DFT results

- C₄H₁₀Se (P1, No. 1): HSE06+D3 cell volume per atom 10 A^3/atom